Simulation summary

RPBE//rev-vdW-DF2 run on dissociation step *CH3NH2 → *CH3 + *NH2 on the (111) facet of Pt finished: activation energy from the adsorbed reactant = 2.44 eV, transition-state energy relative to the gas-phase reactant = 1.78 eV
DFT-r2SCAN run on Zn-substituted polar orthorhombic ZrO2 with Zn on 3.12% of cation sites and 1.56% of the O sites vacant to compensate it, (001)-oriented film at +2% biaxial strain, single Zr31ZnO63 special quasirandom structure, lowest unconstrained polarization-switching path found for 32 formula units (remark: not checked against measurements; the path passes a structure below both polar states) finished: ΔEsw (switching barrier) = 9.1 meV per formula unit
rev-vdW-DF2 run on bare Ag(111), ordered monolayer of the phosphonic acid C6H2F5O3P (R-PO(OH)2 → RPO3H* + ½ H2, R = pentafluorophenyl), 3.47 molecules per nm², 2 per cell (remark: not checked against measurements) finished: reaction energy per molecule relative to the uncoated surface and gas-phase molecules (negative = favorable) = -1.46 eV, ΔE_rxn per unit area (vs uncoated surface + gas, negative if exothermic) = -5.1 eV/nm², Φ_bare = 4.78 eV
r2SCAN+rVV10 run on bare m-HfO2(-111), reaction InMe3 → InMe2* + Me* (dissociative adsorption), computational cell spanning 1.31 nm^2 (remark: the saddle may be that of another motion) finished: change in the slab's outward dipole per supercell on going from the initial surface to the saddle point = 0.30 e Å
DFT-HSE06 run on alpha-Si3N4 (P31c), Gd substituting for Si (GdSi), Wyckoff position 6c, coordinated by 4 N at an average distance of 1.74 Å (remark: a charge may not be stable; an unsure finite-size correction; the carriers may be the host's own; the host's gap may be too narrow; not checked against measurements; 4f levels left out) finished: (5−/3−) thermodynamic transition level above the valence band edge = 6.08 eV, (5−/3−) thermodynamic transition level below the conduction band edge = 0.05 eV
LAK on r2SCAN geometries run on amorphous In-Ga-Zn oxide (In:Ga:Zn = 2:1:2), Zn atom (bonded to 4 O; 3.79 Å from the defect) at two interstitial H from a split H2 (charge 0; as one H on metal and a hydroxyl; the metals nearest to either H are In at 1.9 Å, Zn at 2.4 Å, Zn at 2.4 Å, Zn at 2.5 Å and Zn at 2.5 Å) (remark: such values missed their lab check; a learned potential made the glass; the sign means little, as η is near 1) finished: nuclear quadrupole coupling constant C_Q of ⁶⁷Zn = -9.7 MHz
r2SCAN molecular dynamics run on amorphous SiO2 with 4.1 Si-CH3 per nm², one impact of a neutral 15 eV Ar atom, normal incidence, aimed at a point 0.1 Å from the middle of the widest gap between the top atoms, trajectory passing 1.83 Å from an O atom 1.7 Å below the top and 1.53 Å from an O atom 2.5 Å below the top, slab at 0 K, depth measured down from the host's highest atom, negative above it (remark: the total energy wasn't well conserved; one trajectory, not a mean; a learned potential made the glass) finished: Ek(projectile) at t = 1.3 fs = 15.03 eV, Ek(projectile) at t = 8.8 fs = 14.96 eV, Ek(projectile) at t = 16.3 fs = 14.67 eV, Ek(projectile) at t = 23.8 fs = 13.90 eV, Ek(projectile) at t = 32.8 fs = 12.05 eV, Ek(projectile) at t = 41.8 fs = 9.83 eV
r2SCAN with a full core hole run on a-InGaZnO (In:Ga:Zn = 4:2:3), O atom (neighbours In at 2.08 Å (which has 5 O), Zn at 2.17 Å (4 O), In at 2.17 Å (5 O), In at 2.23 Å (6 O); 2.51 Å from the defect) at an O vacancy (charge 0; the missing O was bonded to 1 In, 1 Ga and 2 Zn; nearest metals Ga at 1.5 Å, Zn at 1.7 Å, Zn at 2.1 Å, In at 2.4 Å and Zn at 3.4 Å), 1 eV broadening, energies calibrated against the measured ZnO peak (remark: such values missed their lab check; a learned potential made the glass) finished: O K-edge XANES onset energy at σ = 0.25 Mb = 531.25 eV, center of gravity of the O K-edge absorption from 528 to 548 eV = 538.36 eV, O K-edge XAS peak position (1st of 4 peaks) = 533.2 eV, O K-edge photoabsorption peak location (no. 2 of 4) = 538.1 eV, position of the 3rd of 4 oxygen K-edge X-ray absorption peaks = 540.3 eV, photon energy of the 4th of 4 absorption maxima at the oxygen K edge = 542.2 eV
ωB97X-D3(BJ) run on gaseous YEt2(NH2)⁺, doublet, rearranged, cation of: amidodiethylyttrium finished: ZPE correction = 4.052 eV
TASK run on near-interface V_Ga at SiO2/GaN(1-100), 4.3 Å deep in GaN, measured from interface 2, 4-fold coordinated by N (remark: one site in one model; the defect moves or rebonds away from this site; the same calculation in HSE06 missed its lab check) finished: effective electron correlation energy, U_eff, of the defect in charge state 0 = 0.64 eV
optB88-vdW//rev-vdW-DF2 run on reaction NiCl2* + H* → NiCl* + HCl* on Al-terminated NiAl(100) (remark: the same calculation in rev-vdW-DF2 missed its lab check; freeing the products takes more than this barrier; only an estimate, as no saddle converged; a reactant or product has no intact minimum) finished: E_act vs. separately adsorbed reactants = 2.19 eV
DFT-PBEsol run on fluorine interstitial at the coincident-site interface joining IrAl(110) to the Ta-terminated WC-type TaN(0001) face, solute coverage 1 atom per 1.14 nm², 9:16 coincidence cell, 5.9° rotation, TaN strained -0.4% and -4.2% (remark: the same calculation in r2SCAN missed its lab check; an idealized interface, with no sites tried inside the TaN; the conductor would break within itself first) finished: Rice-Wang strengthening energy per solute atom (positive = strengthening, negative = embrittling), solute remaining on the IrAl surface = -2.47 eV
binary-encounter-Bethe (BEB) theory on G0W0 levels//ωB97X-D3(BJ) run on gaseous BH3(OH2), name: aquatrihydridoboron (remark: not checked against measurements) finished: position of the maximum in the electron ionisation cross-section = 73 eV
r2SCAN+rVV10 run on TaF5 adsorbed at the bare (-111) face of monoclinic ZrO2, intact molecule, surface coverage 0.75 nm^-2 finished: Bader charge on the adsorbate (net, positive for electron loss) = -0.27 e, ΔE_vac on adsorption = 0.74 eV
G0W0@ωB97X-D3(BJ)//ωB97X-D3(BJ) run on gaseous SiCl2(PH3), name: dichloro(phosphine)silicon finished: binding energy of occupied level 7, counted from the highest, with levels of like energy grouped = 15.5 eV, binding energy of occupied level 8, counted from the highest, with levels of like energy grouped = 16.5 eV
rev-vdW-DF2 on r2SCAN+rVV10 geometries run on one Cl atom on free-standing monolayer h-BN, Stone–Wales defected, TS geometry for translocation, relaxed defect not the same on both sides, one termed the upper side (remark: bonds of the sheet break open; new bonds form within the sheet; the guest pulls one of the sheet's atoms from its place; the atom heals the defect) finished: total spin magnetic moment = 1 μ_B
DFT-r2SCAN run on GaP, Pd substituting for Ga (PdGa), most stable geometry for each charge state (remark: the spin is unsure; not checked against measurements) finished: minimum principal component of the elastic dipole tensor, charge state -1, Fermi level at the valence band maximum (positive for expansion) = -3.5 eV, middle principal elastic dipole moment at charge -1, Fermi level at VBM (sign convention: positive expands the crystal) = -2.8 eV, maximum eigenvalue of the elastic dipole tensor Pij for q = -1 and EF = E_VBM (positive = expansive) = 4.3 eV
r2SCAN+rVV10//rev-vdW-DF2 run on Al(CH3)3(ads) on Al-precovered Mo(321) with an Al areal density of 5.4 × 10^14 cm⁻², periodic surface cell of 1.11 square nanometres (remark: the same calculation in rev-vdW-DF2 missed its lab check on clean surfaces; an adsorbed state may be short-lived; it may split as it lands) finished: E_ads (negative if bound) = -1.85 eV, adsorption energy difference from the bare surface (positive if weaker) = 0.99 eV
rev-vdW-DF2 run on Al(CH3)3 on Al3Ta(110) with Al termination and an F precoverage of 15.1 per nm², periodic surface cell of 1.4 square nanometres (remark: the surface itself rearranges; the layer rearranges into a lower form than its reference; the layer has a lower arrangement that the search missed; the search may have missed a lower arrangement of the layer; may include a further rebuilding of the surface) finished: Bader charge on the adsorbate (net) = 0.16 e, work function change upon adsorption, ΔΦ = -0.80 eV, highest harmonic wavenumber of the adsorbate = 3102 cm^-1
r2SCAN+rVV10 run on hydroxyl-covered wurtzite-type ZnO(0001) bearing 5.6 bridge-bonded OH groups per square nanometer, N atom (in C4H13N2OSn; bonded to 2 C and Sn, and to Zn of the surface) of the adsorbed product of the step O-Sn(NMe2)3* + H2O → O-Sn(NMe2)2(OH)* + HNMe2 (earlier: Sn(NMe2)4 binds at O-H and loses NMe2 as HNMe2), surface coverage 0.92 nm⁻² (remark: the slab has an unscreened polarization field; the product may have lower forms) finished: shortest N–C bond length = 1.47 Å, largest bond length d(N–C) = 1.48 Å, length of the N–Sn bond = 2.26 Å, bond length between adsorbate N and surface Zn = 2.04 Å, vertical offset Δz from the highest non-H atom of the pre-adsorption surface = 0.9 Å
ωB97M-V/SMD//B3LYP-D4 with 12 explicit outer waters run on acid dissociation [Hf(C3H2O4)(H2O)6]²⁺ ⇌ [Hf(C3H2O4)(OH)(H2O)5]⁺ + H⁺ in water, ligand, in any protonation state: malonate (remark: this method missed its lab check; the method's mean absolute error on like measurements is 1.6 log units) finished: pKa value at 25 °C = 3.1, standard free energy of reaction (ΔG°_r, 25 °C) = 17.5 kJ/mol
DFT-r2SCAN run on amorphous InZnO_x (In/Zn = 2/1), O atom (bonded to 3 In and 1 Zn; 3.04 Å from the defect) at an O vacancy holding one H (charge +1; as H on metal; the missing O was bonded to 4 In and 1 Zn; nearest metals Zn at 2.1 Å, In at 2.3 Å, In at 2.3 Å, In at 2.5 Å and In at 2.7 Å) (remark: such values missed their lab check; a learned potential made the glass; the sign means little, as η is near 1) finished: C_Q(¹⁷O) = -0.64 MHz, quadrupole asymmetry parameter η = 0.90
RPBE//r2SCAN+rVV10 run on Ta-terminated θ-TaN(0001) slab, bare, etch step HF(g) → F (on 3 Ta) + H (on 3 Ta) (HF breaking its H-F bond), in-plane supercell area: 0.89 nm2 (remark: not checked against measurements; its electronic state is in doubt; the surface is metastable, as it has a lower form) finished: adsorption energy of the reactant in the initial state, negative when bound = -0.05 eV, ΔE from the separated reactants to the product = -2.68 eV
r2SCAN with HSE06 band edges run on Ta3N5 (Cmcm), K on Ta's site, on the 8f site with 6 N neighbours at a mean 2.09 Å, with chemical potentials relative to the elements of -0.75 eV for K and -1.68 eV for Ta (remark: not converged with the cell's size; not checked against measurements) finished: formation energy E_f of the defect with charge +4 for a Fermi level at the top of the valence band = 3.55 eV, formation energy E_f of the defect with charge +3 for a Fermi level at the top of the valence band = 3.71 eV, formation energy E_f of the defect with charge +2 for a Fermi level at the top of the valence band = 4.03 eV, formation energy E_f of the defect with charge -2 for a Fermi level at the top of the valence band = 9.42 eV, formation energy E_f of the defect with charge -3 for a Fermi level at the top of the valence band = 11.81 eV, formation energy (EF = Eg/2) = 6.30 eV